Computed values

Crystal & Space group & Case & Method & Remark & Result \\
\hline
one additional Br atom incorporated in an amorphous TaN matrix & - & in one cell, at the highest saddle of the easiest endless path, with nearby atoms N 2.36, Ta 2.36, Ta 2.50, Ta 2.83, Ta 2.87 Å away, without zero-point energy & RPBE on rescaled r²SCAN geometries & not checked against measurements; a saddle's energy may be too low, if the glass itself settled; for H in metallic glasses such barriers are mostly above the measured ones; a learned potential made the glass & overall activation barrier per atom for permeation from Br$_2$ in the gas phase 6.10 eV; diffusion activation energy E$_D$ 5.65 eV \\
an extra Co atom in amorphous GeS2 & - & mean over cells' lowest sites & DD-PBE0 on r²SCAN geometries & not checked against measurements; a learned potential made the glass; the guest binds to a flaw of the glass in some cells & transition level ε(+2/+1) measured from the VBM 0.45 eV; transition level ε(+1/0) measured from the VBM 0.71 eV; transition level ε(0/−1) measured from the VBM 1.94 eV \\
gas-phase Ir(hfac)(CO) + HI oxidative addition yielding IrH(hfac)I(CO) & - & hfac: hexafluoroacetylacetonate & ωB97X-D3(BJ) & - & entropy change of the reaction at 298 K and 1 bar -148.8 J/(mol K); zero-point energy correction to the reaction enthalpy 10.2 kJ mol⁻¹ \\
tetragonal diplatinum silicide (Pt$_2$Si) & I4/mmm, #139 & unsupported nanowire of diameter 0.45 nm with its axis along [100], made, 4 atoms per unit cell, composition Pt$_2$Si$_2$, T = 300 K, transport along the wire axis & r²SCAN & not checked against measurements & ballistic Landauer conductance at μ − E$_F$ = -0.2 eV 2.14 G₀; ballistic Landauer conductance at μ − E$_F$ = -0.1 eV 1.74 G₀; ballistic Landauer conductance at μ − E$_F$ = +0.1 eV 1.87 G₀; ballistic Landauer conductance at μ − E$_F$ = +0.2 eV 1.99 G₀ \\